Computed values

[harmonic transition-state theory on r2SCAN+rVV10//rev-vdW-DF2] step MoCl5* + Si* → MoCl4* + SiCl* on Mo(321) with a preadsorbed Si coverage of 5.4 nm⁻², surface cell area 1.11 nm² (remark: the same calculation in rev-vdW-DF2 missed its lab check on clean surfaces' barriers; an adsorbed state may be short-lived; it may split as it lands; a lower minimum lies just before the saddle; may be too fast, as any rise to the separated fragments isn't counted): log10 of the site-normalized forward rate constant in s⁻¹ at unit coverages, 200 °C = 13.0, log10 of the site-normalized forward rate constant in s⁻¹ at unit coverages, 300 °C = 13.1, log10 of the site-normalized forward rate constant in s⁻¹ at unit coverages, 400 °C = 13.0
[harmonic transition-state theory on optB88-vdW//rev-vdW-DF2] reaction Cu(hfac)(cod)* → Cu(cyclo[CCH2CH2CHCHCH2CH2CH])(hfac)* + H* on Al/Cu-terminated θ-CuAl2(101), cod: 1,5-cyclooctadiene, hfac: hexafluoroacetylacetonate (remark: the same calculation in rev-vdW-DF2 missed its lab check on barriers; the surface itself rearranges; it probably has a faster way to split): 200 °C forward rate constant, log10(k/s⁻¹) = -0.9, 300 °C forward rate constant, log10(k/s⁻¹) = 1.6, 400 °C forward rate constant, log10(k/s⁻¹) = 3.3, common logarithm of the rate constant of the back reaction in s⁻¹ per site, at 300 °C and unit coverages = 1.7, log₁₀ of the surface reaction probability per collision from the gas phase at 300 °C = 0.0
[harmonic transition-state theory on RPBE//rev-vdW-DF2] reaction SiH3CH3* → SiH2CH3* + H* on Si-terminated PtSi(011) (axes b < a < c) precovered with 3.8 CH3 per nm², surface cell area 1.58 nm² (remark: the reactant is unbound in this method, so this means little): 200 °C forward rate constant, log10(k/s⁻¹) = 3.9, 300 °C forward rate constant, log10(k/s⁻¹) = 5.2, 400 °C forward rate constant, log10(k/s⁻¹) = 6.2
[harmonic transition-state theory on optB88-vdW//rev-vdW-DF2] the reaction Ru(CH3)Cp(CO)2* → Ru(CH3)(CO)2* + (Cp)* on Ru(0001) precovered with 7.5 CO per nm², 1.59 nm² cell (remark: the same calculation in rev-vdW-DF2 missed its lab check on clean surfaces' barriers; the barrier may be too high, as the path starts above the reactants' lowest state; the path may rise further; only an estimate, as no saddle converged; may be too fast, as any rise to the separated fragments isn't counted): 200 °C forward rate constant, log10(k/s⁻¹) = 0.1, 300 °C forward rate constant, log10(k/s⁻¹) = 2.4, 400 °C forward rate constant, log10(k/s⁻¹) = 4.0, log10 of the reactive sticking probability at 300 °C, assuming no blocking by the layer = 0.0
[harmonic transition-state theory on RPBE//rev-vdW-DF2] the reaction Nb(CH3)3Cl2* → Nb(CH2)(CH3)2Cl2* + H* on Si-terminated NbSi2(10-12) precovered with 9.8 H per nm², 1.53 nm² cell (remark: the layer rearranges into a higher form than its reference, and a lower one may exist; the surface itself rearranges; may be too fast, as any rise to the separated fragments isn't counted; the reactant is unbound in this method, so this means little): 200 °C forward rate constant, log10(k/s⁻¹) = 8.3, 300 °C forward rate constant, log10(k/s⁻¹) = 9.2, 400 °C forward rate constant, log10(k/s⁻¹) = 9.8
[harmonic transition-state theory on rev-vdW-DF2] Ir(100) surface reaction Ir(cyclo[CH2CHCHCHCHCH])(EtCp)* → Ir(EtCp)* + cyclo[CH2CHCHCHCHCH]* (remark: this method missed its lab check on barriers; an adsorbate's ring lies on the surface, and has nearly left its metal): 200 °C forward rate constant, log10(k/s⁻¹) = 5.1, 300 °C forward rate constant, log10(k/s⁻¹) = 6.4, 400 °C forward rate constant, log10(k/s⁻¹) = 7.4
[harmonic transition-state theory on rev-vdW-DF2] the reaction AlH2(dmap)* → AlH2* + dmap* on Ni(111), dmap: 1-dimethylamino-2-propoxide (remark: this method missed its lab check on barriers; only an estimate, as no saddle converged; a reactant or product has no intact minimum; further bonds break past the saddle): 200 °C forward rate constant, log10(k/s⁻¹) = -4.0, 300 °C forward rate constant, log10(k/s⁻¹) = -1.1, 400 °C forward rate constant, log10(k/s⁻¹) = 0.9, log₁₀ of the surface reaction probability per collision from the gas phase at 300 °C = 0.0
[harmonic transition-state theory on RPBE//rev-vdW-DF2] elementary step *Al(N(CH3)2)2F → *Al(N(CH3)2)F + *N(CH3)2 over the Al–Ru-terminated RuAl (110) facet: 200 °C forward rate constant, log10(k/s⁻¹) = 5.3, 300 °C forward rate constant, log10(k/s⁻¹) = 6.6, 400 °C forward rate constant, log10(k/s⁻¹) = 7.5, common logarithm of the rate constant of the back reaction in s⁻¹ per site, at 300 °C and unit coverages = 8.6, log₁₀ of the surface reaction probability per collision from the gas phase at 300 °C = -3.2
[harmonic transition-state theory on r2SCAN+rVV10//rev-vdW-DF2] scission of AlH2(CH3O)* into AlH2* and CH3O* on Al-terminated ZrAl3 (110) in the D0₂₃ (ZrAl3-type) structure (remark: the same calculation in rev-vdW-DF2 missed its lab check on barriers): 200 °C forward rate constant, log10(k/s⁻¹) = 4.5, 300 °C forward rate constant, log10(k/s⁻¹) = 5.9, 400 °C forward rate constant, log10(k/s⁻¹) = 7.0, common logarithm of the rate constant of the back reaction in s⁻¹ per site, at 300 °C and unit coverages = 7.9, log₁₀ of the surface reaction probability per collision from the gas phase at 300 °C = 0.0
[harmonic transition-state theory on RPBE//rev-vdW-DF2] reaction TiCpCl3* → Ti(cyclo[CCHCHCHCH])Cl3* + H* on Al-terminated Al3Ti(110) precovered with 7.1 CH3 per nm², surface cell area 1.4 nm² (remark: an adsorbed state may be short-lived; the layer has a lower arrangement that the search missed; the search may have missed a lower arrangement of the layer; the layer is metastable; may be too fast, as any rise to the separated fragments isn't counted; the reactant is unbound in this method, so this means little): 200 °C forward rate constant, log10(k/s⁻¹) = -27.3, 300 °C forward rate constant, log10(k/s⁻¹) = -20.4, 400 °C forward rate constant, log10(k/s⁻¹) = -15.4
[harmonic transition-state theory on RPBE//rev-vdW-DF2] CoH(PF3)2* dissociation into CoH(PF3)* and PF3* on the Co/Si-terminated CoSi2(110) surface: 200 °C forward rate constant, log10(k/s⁻¹) = 4.7, 300 °C forward rate constant, log10(k/s⁻¹) = 6.2, 400 °C forward rate constant, log10(k/s⁻¹) = 7.2, common logarithm of the rate constant of the back reaction in s⁻¹ per site, at 300 °C and unit coverages = -1.5
[harmonic transition-state theory on optB88-vdW//rev-vdW-DF2] splitting of surface-bound SiHCl3 into surface-bound SiCl3 and H on the Ni/Si-terminated (111) face of NiSi already carrying 7.8 adsorbed nickel atoms per square nanometer, surface cell area 1.16 nm² (remark: the same calculation in rev-vdW-DF2 missed its lab check on clean surfaces' barriers; an adsorbed state may be short-lived; it may split as it lands; no saddle, as the path falls straight to the products; may be too fast, as any rise to the separated fragments isn't counted): 200 °C forward rate constant, log10(k/s⁻¹) = 11.1, 300 °C forward rate constant, log10(k/s⁻¹) = 11.3, 400 °C forward rate constant, log10(k/s⁻¹) = 11.5
[harmonic transition-state theory on rev-vdW-DF2] the reaction Al(dmap)Cl2* → AlCl2* + dmap* on Al-terminated NiAl(100), dmap: 1-dimethylamino-2-propoxide (remark: this method missed its lab check on barriers; only an estimate, as no saddle converged; further bonds break past the saddle): 200 °C forward rate constant, log10(k/s⁻¹) = -0.4, 300 °C forward rate constant, log10(k/s⁻¹) = 2.1, 400 °C forward rate constant, log10(k/s⁻¹) = 4.0, common logarithm of the rate constant of the back reaction in s⁻¹ per site, at 300 °C and unit coverages = 3.3, log₁₀ of the surface reaction probability per collision from the gas phase at 300 °C = 0.0
[harmonic transition-state theory on optB88-vdW//rev-vdW-DF2] the reaction CH2CCH* → CH2C* + CH* on Pt(111) (remark: the same calculation in rev-vdW-DF2 missed its lab check on barriers; the barrier may be far too high, as the top wasn't joined to the reactant; no saddle, as the path falls straight to the products): 200 °C forward rate constant, log10(k/s⁻¹) = 1.3, 300 °C forward rate constant, log10(k/s⁻¹) = 3.4, 400 °C forward rate constant, log10(k/s⁻¹) = 4.8, common logarithm of the rate constant of the back reaction in s⁻¹ per site, at 300 °C and unit coverages = -1.8
[harmonic transition-state theory on rev-vdW-DF2] the reaction Rh(acac)(CO)2* → Rh(CO)2* + acac* on Rh(211) precovered with 7.3 CO per nm², 1.78 nm² cell, acac: acetylacetonate (remark: this method missed its lab check on clean surfaces' barriers; may be too fast, as any rise to the separated fragments isn't counted): 200 °C forward rate constant, log10(k/s⁻¹) = 5.8, 300 °C forward rate constant, log10(k/s⁻¹) = 7.1, 400 °C forward rate constant, log10(k/s⁻¹) = 8.0, log10 of the reactive sticking probability at 300 °C, assuming no blocking by the layer = 0.0
[harmonic transition-state theory on optB88-vdW//rev-vdW-DF2] the reaction TiCpNCl3* → TiCpCl3* + N* on N/Ti-terminated TiN(100) (remark: the same calculation in rev-vdW-DF2 missed its lab check on barriers; no saddle was found on the path): 200 °C forward rate constant, log10(k/s⁻¹) = -15.9, 300 °C forward rate constant, log10(k/s⁻¹) = -10.8, 400 °C forward rate constant, log10(k/s⁻¹) = -7.1
[harmonic transition-state theory on RPBE//rev-vdW-DF2] the reaction Cu(C2H5)* + H* → Cu* + C2H6* on Al/Cu-terminated η2-CuAl(001) (axes b < c < a) (remark: a lower minimum lies just before the saddle): log10 of the site-normalized forward rate constant in s⁻¹ at unit coverages, 200 °C = 3.1, log10 of the site-normalized forward rate constant in s⁻¹ at unit coverages, 300 °C = 4.9, log10 of the site-normalized forward rate constant in s⁻¹ at unit coverages, 400 °C = 6.2
[harmonic transition-state theory on r2SCAN+rVV10//rev-vdW-DF2] splitting of chemisorbed HCHO into adsorbed CH2 and an oxygen adatom on Al-terminated Ni2Al3(10-11) (remark: the same calculation in rev-vdW-DF2 missed its lab check on barriers): 200 °C forward rate constant, log10(k/s⁻¹) = 4.6, 300 °C forward rate constant, log10(k/s⁻¹) = 6.2, 400 °C forward rate constant, log10(k/s⁻¹) = 7.3, common logarithm of the rate constant of the back reaction in s⁻¹ per site, at 300 °C and unit coverages = -10.2, log₁₀ of the surface reaction probability per collision from the gas phase at 300 °C = 0.0
[harmonic transition-state theory on rev-vdW-DF2] reaction Ti(N(CH3)2)2Cl2* + H* → Ti(N(CH3)2)Cl2* + HN(CH3)2* on Si/Ti-terminated Ti5Si3(0001) (remark: this method missed its lab check on barriers; the program warned about an electronic state; the barrier may be far too high, as the path may not begin at the reactant's lowest pose): log10 of the site-normalized forward rate constant in s⁻¹ at unit coverages, 200 °C = -6.9, log10 of the site-normalized forward rate constant in s⁻¹ at unit coverages, 300 °C = -3.2, log10 of the site-normalized forward rate constant in s⁻¹ at unit coverages, 400 °C = -0.7, common logarithm of the rate constant of the back reaction in s⁻¹ per site, at 300 °C and unit coverages = 1.9
[harmonic transition-state theory on RPBE//rev-vdW-DF2] MoF5* dissociation to MoF4* and F* on Mo/Si-terminated t-MoSi2(110) (remark: it probably has a faster way to split): 200 °C forward rate constant, log10(k/s⁻¹) = 9.6, 300 °C forward rate constant, log10(k/s⁻¹) = 10.3, 400 °C forward rate constant, log10(k/s⁻¹) = 10.8, common logarithm of the rate constant of the back reaction in s⁻¹ per site, at 300 °C and unit coverages = 4.1, log₁₀ of the surface reaction probability per collision from the gas phase at 300 °C = 0.0
[harmonic transition-state theory on RPBE//rev-vdW-DF2] the reaction Co(acac)2* → Co(acac)* + acac* on Co/Si-terminated CoSi(100) precovered with 20.5 Co per nm², 1.56 nm² cell, acac: acetylacetonate (remark: may include the slab's own magnetism; only an estimate, as no saddle converged; may be too fast, as any rise to the separated fragments isn't counted): 200 °C forward rate constant, log10(k/s⁻¹) = -4.6, 300 °C forward rate constant, log10(k/s⁻¹) = -1.6, 400 °C forward rate constant, log10(k/s⁻¹) = 0.6, log₁₀ of the surface reaction probability per collision from the gas phase at 300 °C = -21.5
[harmonic transition-state theory on optB88-vdW//rev-vdW-DF2] the reaction Ta(CH3)3Cl2* → Ta(CH2)(CH3)2Cl2* + H* on Al-terminated Al3Ta(110) precovered with 3.6 CH3CH(CH2)CH3 per nm², 1.4 nm² cell (remark: the same calculation in rev-vdW-DF2 missed its lab check on clean surfaces' barriers; the layer rearranges into a higher form than its reference, and a lower one may exist; may be too fast, as any rise to the separated fragments isn't counted): 200 °C forward rate constant, log10(k/s⁻¹) = -4.8, 300 °C forward rate constant, log10(k/s⁻¹) = -2.0, 400 °C forward rate constant, log10(k/s⁻¹) = 0.0, log10 of the reactive sticking probability at 300 °C, assuming no blocking by the layer = -13.8
[harmonic transition-state theory on r2SCAN+rVV10//rev-vdW-DF2] the reaction CoCp2* + O* → Co(Cp)* + cyclo[CH(O)CHCHCHCH]* on Co(0001) (remark: the same calculation in rev-vdW-DF2 missed its lab check on barriers; its magnetic state may differ from rev-vdW-DF2's; only an estimate, as no saddle converged): log10 of the site-normalized forward rate constant in s⁻¹ at unit coverages, 200 °C = 3.3, log10 of the site-normalized forward rate constant in s⁻¹ at unit coverages, 300 °C = 4.9, log10 of the site-normalized forward rate constant in s⁻¹ at unit coverages, 400 °C = 6.0, common logarithm of the rate constant of the back reaction in s⁻¹ per site, at 300 °C and unit coverages = -3.2
[harmonic transition-state theory on RPBE//rev-vdW-DF2] the reaction CHOH* → COH* + H* on Si/Ti-terminated C54-TiSi2(131) (axes a < b < c): 200 °C forward rate constant, log10(k/s⁻¹) = 4.5, 300 °C forward rate constant, log10(k/s⁻¹) = 6.0, 400 °C forward rate constant, log10(k/s⁻¹) = 7.0, common logarithm of the rate constant of the back reaction in s⁻¹ per site, at 300 °C and unit coverages = 8.6
[harmonic transition-state theory on r2SCAN+rVV10//rev-vdW-DF2] reaction SiH3N(CH3)2* → N(CH3)2* + SiH3* on Ru/Si-terminated CsCl-type RuSi(110) precovered with 12.3 O per nm², surface cell area 0.97 nm² (remark: the same calculation in rev-vdW-DF2 missed its lab check on clean surfaces' barriers; the surface itself rearranges; the layer rearranges into a lower form than its reference; an adsorbed state may be short-lived; it may split as it lands; counts from the reactant's rearranged layer; the top may be too high, as its layer is in a higher form than the reactant's; the search may have missed a lower arrangement of the layer; may include a further rebuilding of the surface; may be too fast, as any rise to the separated fragments isn't counted): 200 °C forward rate constant, log10(k/s⁻¹) = -14.4, 300 °C forward rate constant, log10(k/s⁻¹) = -10.2, 400 °C forward rate constant, log10(k/s⁻¹) = -7.2